Calculated properties

Within r²SCAN+rVV10, amorphous GeO2 on Ge(001), slab 1 of 3 (remark: an idealized interface; not checked against measurements) is found to have an inverse interface capacitance with both electronic and lattice screening of 2.0 m²/F and a static EOT adder with relaxed ions of 0.7 angstrom.
Within r²SCAN+rVV10, aluminum nitride (10$\bar{1}$0) [P6$_3$mc] grown on titanium carbide (100) [Fm$\bar{3}$m] (remark: an idealized interface; this method failed its lab check) is found to have an inverse interface capacitance with both electronic and lattice screening of -0.8 m²/F and a static EOT adder with relaxed ions of -0.3 angstrom.